Task: estimate the LAK on r²SCAN geometries result for an In atom (neighbours O at 2.07, 2.10, 2.17, 2.19 and 2.44 Å; nearest metal Ga at 3.13 Å; 2.13 Å from the defect) at an O vacancy (charge +1; the missing O was bonded to 1 In and 2 Ga; nearest metals Ga at 1.8 Å, In at 2.1 Å, Ga at 2.6 Å, Ga at 3.4 Å and Ga at 3.7 Å) in amorphous In-Ga-Zn oxide (In:Ga:Zn = 2:3:1) (remark: not checked against measurements; a learned potential made the glass; the isotropic part lacks core polarization; this form is never the stable one in HSE06).
Answer: Fermi contact term for ¹¹⁵In 1455 MHz, ¹¹⁵In hyperfine coupling tensor principal component (smallest in magnitude) 1408 MHz, principal value of A(¹¹⁵In) with the second-largest magnitude 1414 MHz and A_max(¹¹⁵In) (hyperfine principal value of largest magnitude) 1544 MHz

Q: What does LAK on r²SCAN geometries give for an In atom (neighbours O at 2.07, 2.13, 2.13, 2.14 and 2.20 Å; nearest metal In at 3.21 Å; 2.72 Å from the defect) at an O vacancy holding one H (charge 0; as H on metal; the missing O was bonded to 4 In; nearest metals In at 2.1 Å, In at 2.2 Å, In at 2.6 Å, In at 2.7 Å and Ga at 3.6 Å) in InGaZnO4 in a low-density amorphous state at 5.53 g/cm³ (remark: not checked against measurements; a learned potential made the glass; the isotropic part lacks core polarization; this form is never the stable one in HSE06)?
A: The Fermi contact term for ¹¹⁵In is -17.2 MHz, the ¹¹⁵In hyperfine coupling tensor principal component (smallest in magnitude) is -16.6 MHz, the principal value of A(¹¹⁵In) with the second-largest magnitude is -17.2 MHz and the A_max(¹¹⁵In) (hyperfine principal value of largest magnitude) is -17.8 MHz.

Task: estimate the HSE06 on r²SCAN geometries result for an In atom (neighbours O at 2.08, 2.09, 2.18, 2.21 and 2.46 Å; nearest metal Zn at 2.99 Å; 2.4 Å from the defect) at an O vacancy (charge +1; the missing O was bonded to 4 In; nearest metals In at 1.7 Å, In at 2.2 Å, In at 2.3 Å, In at 2.4 Å and Zn at 3.7 Å) in amorphous In-Ga-Zn oxide (In:Ga:Zn = 5:1:6) (remark: not checked against measurements; a learned potential made the glass; it may ionize in a larger cell; this method's Ga and In couplings were 30 to 70% too small in two measured radicals; the isotropic part lacks core polarization; this form is never the stable one in HSE06).
Answer: Fermi contact term for ¹¹⁵In 538 MHz, ¹¹⁵In hyperfine coupling tensor principal component (smallest in magnitude) 530 MHz, principal value of A(¹¹⁵In) with the second-largest magnitude 532 MHz and A_max(¹¹⁵In) (hyperfine principal value of largest magnitude) 553 MHz

Task: estimate the LAK on r²SCAN geometries result for an In atom (neighbours O at 2.04, 2.12, 2.16, 2.21 and 2.23 Å; nearest metal Ga at 2.97 Å; 4.86 Å from the defect) at an O vacancy (charge +1; the missing O was bonded to 2 In and 1 Ga; nearest metals Ga at 1.7 Å, In at 1.9 Å, In at 2.7 Å, Ga at 3.1 Å and Ga at 3.2 Å) in amorphous oxide of In and Ga in the atomic ratio 1:1 (remark: not checked against measurements; a learned potential made the glass; the isotropic part lacks core polarization; this form is never the stable one in HSE06).
Answer: Fermi contact term for ¹¹⁵In 63.7 MHz, ¹¹⁵In hyperfine coupling tensor principal component (smallest in magnitude) 60.8 MHz, principal value of A(¹¹⁵In) with the second-largest magnitude 60.9 MHz and A_max(¹¹⁵In) (hyperfine principal value of largest magnitude) 69.4 MHz

Task: estimate the r2SCAN result for an In atom (neighbours O at 2.13, 2.13, 2.17, 2.20, 2.25 and 2.35 Å; nearest metal Zn at 3.11 Å; 5.24 Å from the defect) at an O vacancy holding one H (charge 0; as H on metal; the missing O was bonded to 3 Zn; nearest metals Zn at 1.6 Å, Zn at 1.7 Å, Zn at 2.8 Å, Zn at 3.1 Å and In at 3.2 Å) in amorphous In-Zn oxide (In:Zn = 1:2) (remark: not checked against measurements; a learned potential made the glass; this method's Ga and In couplings were 30 to 70% too small in two measured radicals; the isotropic part lacks core polarization; this form is never the stable one in HSE06).
Answer: Fermi contact term for ¹¹⁵In 27.4 MHz, ¹¹⁵In hyperfine coupling tensor principal component (smallest in magnitude) 26.6 MHz, principal value of A(¹¹⁵In) with the second-largest magnitude 26.7 MHz and A_max(¹¹⁵In) (hyperfine principal value of largest magnitude) 28.8 MHz

Q: What does r2SCAN give for an In atom (neighbours O at 2.09, 2.12, 2.19, 2.20, 2.33 and 2.38 Å; nearest metal Ga at 3.26 Å; 6.25 Å from the defect) at an O vacancy holding one H (charge 0; as H on metal; the missing O was bonded to 1 In and 2 Ga; nearest metals Ga at 1.6 Å, Ga at 1.7 Å, In at 2.9 Å, Ga at 3.1 Å and Ga at 3.2 Å) in amorphous In-Ga oxide (In:Ga = 1:2) (remark: not checked against measurements; a learned potential made the glass; this method's Ga and In couplings were 30 to 70% too small in two measured radicals; the isotropic part lacks core polarization; this form is never the stable one in HSE06)?
A: The Fermi contact term for ¹¹⁵In is 62.6 MHz, the ¹¹⁵In hyperfine coupling tensor principal component (smallest in magnitude) is 60.1 MHz, the principal value of A(¹¹⁵In) with the second-largest magnitude is 60.5 MHz and the A_max(¹¹⁵In) (hyperfine principal value of largest magnitude) is 67.2 MHz.

Task: estimate the HSE06 on r²SCAN geometries result for an In atom (neighbours O at 2.03, 2.11, 2.13 and 2.38 Å; nearest metal In at 3.14 Å; 1.42 Å from the defect) with the most spin in its sphere at an O vacancy (charge +1; the missing O was bonded to 3 In and 1 Zn; nearest metals In at 1.4 Å, In at 2.5 Å, In at 2.6 Å, Zn at 2.6 Å and Zn at 3.6 Å) in amorphous In-Ga-Zn-O (In:Ga:Zn = 2:1:1) (remark: not checked against measurements; a learned potential made the glass; it may ionize in a larger cell; this method's Ga and In couplings were 30 to 70% too small in two measured radicals; the isotropic part lacks core polarization; this form is never the stable one in HSE06).
Answer: Fermi contact term for ¹¹⁵In 4246 MHz, ¹¹⁵In hyperfine coupling tensor principal component (smallest in magnitude) 4189 MHz, principal value of A(¹¹⁵In) with the second-largest magnitude 4193 MHz and A_max(¹¹⁵In) (hyperfine principal value of largest magnitude) 4356 MHz

Task: estimate the r2SCAN result for an In atom (neighbours O at 2.14, 2.15, 2.23, 2.27, 2.28 and 2.29 Å; nearest metal In at 3.16 Å; 4.65 Å from the defect) at interstitial H (charge 0; as H on metal; nearest metals In at 2.4 Å, Zn at 2.7 Å, Zn at 2.8 Å, Zn at 3.0 Å and In at 3.1 Å) in amorphous In-Ga-Zn-O (In:Ga:Zn = 3:1:2) (remark: a learned potential made the glass; the structure isn't a minimum in HSE06; this method's Ga and In couplings were 30 to 70% too small in two measured radicals; the isotropic part lacks core polarization; this form is never the stable one in HSE06).
Answer: Fermi contact term for ¹¹⁵In 18.9 MHz, ¹¹⁵In hyperfine coupling tensor principal component (smallest in magnitude) 15.4 MHz, principal value of A(¹¹⁵In) with the second-largest magnitude 15.6 MHz and A_max(¹¹⁵In) (hyperfine principal value of largest magnitude) 25.8 MHz

Task: estimate the HSE06 on r²SCAN geometries result for an In atom (neighbours O at 2.08, 2.09, 2.16, 2.18 and 2.45 Å; nearest metal Ga at 3.08 Å; 5.64 Å from the defect) at an O vacancy (charge +1; the missing O was bonded to 1 In, 1 Ga and 1 Zn; nearest metals In at 2.3 Å, Zn at 2.3 Å, Ga at 2.6 Å, Zn at 3.2 Å and Ga at 3.6 Å) in amorphous In-Ga-Zn-O (In:Ga:Zn = 1:3:2) (remark: not checked against measurements; a learned potential made the glass; it may ionize in a larger cell; this method's Ga and In couplings were 30 to 70% too small in two measured radicals; the isotropic part lacks core polarization; this form is never the stable one in HSE06).
Answer: Fermi contact term for ¹¹⁵In 101 MHz, ¹¹⁵In hyperfine coupling tensor principal component (smallest in magnitude) 101 MHz, principal value of A(¹¹⁵In) with the second-largest magnitude 101 MHz and A_max(¹¹⁵In) (hyperfine principal value of largest magnitude) 102 MHz

Task: estimate the r2SCAN result for an In atom (neighbours O at 2.10, 2.11, 2.17, 2.24 and 2.25 Å; nearest metal In at 3.10 Å; 3.14 Å from the defect) at an O vacancy (charge +1; the missing O was bonded to 2 Ga and 1 Zn; nearest metals Ga at 1.7 Å, Zn at 2.0 Å, Ga at 2.3 Å, Zn at 3.0 Å and In at 3.1 Å) in amorphous In-Ga-Zn-O (In:Ga:Zn = 2:1:2) (remark: not checked against measurements; a learned potential made the glass; it may ionize in a larger cell; this method's Ga and In couplings were 30 to 70% too small in two measured radicals; the isotropic part lacks core polarization; this form is never the stable one in HSE06).
Answer: Fermi contact term for ¹¹⁵In 101 MHz, ¹¹⁵In hyperfine coupling tensor principal component (smallest in magnitude) 101 MHz, principal value of A(¹¹⁵In) with the second-largest magnitude 101 MHz and A_max(¹¹⁵In) (hyperfine principal value of largest magnitude) 102 MHz

Q: What does HSE06 on r²SCAN geometries give for an In atom (neighbours O at 2.10, 2.11, 2.12, 2.14 and 2.36 Å; nearest metal Ga at 3.22 Å; 4.22 Å from the defect) at an O vacancy holding one H (charge 0; as H on metal; the missing O was bonded to 1 In, 1 Ga and 2 Zn; nearest metals In at 2.0 Å, In at 2.0 Å, Zn at 2.1 Å, Ga at 2.6 Å and Zn at 3.3 Å) in amorphous In-Ga-Zn-O (In:Ga:Zn = 1:1:2) (remark: not checked against measurements; a learned potential made the glass; it may ionize in a larger cell; this method's Ga and In couplings were 30 to 70% too small in two measured radicals; the isotropic part lacks core polarization; this form is never the stable one in HSE06)?
A: The Fermi contact term for ¹¹⁵In is 156 MHz, the ¹¹⁵In hyperfine coupling tensor principal component (smallest in magnitude) is 154 MHz, the principal value of A(¹¹⁵In) with the second-largest magnitude is 154 MHz and the A_max(¹¹⁵In) (hyperfine principal value of largest magnitude) is 160 MHz.